{"formula": "Mo_Ru at the Σ5 (310)[001] STGB of CsCl-type RuAl", "case": "Ru-site substitution at the site of greatest compression, GB area per solute 0.84 nm²", "xc": "r2SCAN meta-GGA", "remark": "not checked against measurements", "E_seg relative to a substitutional site in bulk RuAl (negative if bound) [eV]": 0.59}